Computed values

clean W(110) surface, surface W atom (bonded to H and 10 W; level with the adsorbate-free surface's top heavy atom; one of 3 alike) beside reacted SiH2(NEt2)2 (split into C8H21N2Si (on W) and H (on W)), surface coverage 0.67 nm⁻² by r²SCAN on r²SCAN+rVV10 geometries (remark: other products may be lower) → initial-state Bader charge of W (no core hole) 0.07 e, net Bader charge of the core-ionized tungsten atom, core-hole charge included -0.51 e, range (max − min) of W 4f7/2 shifts over like atoms in the initial-state approximation 0.14 eV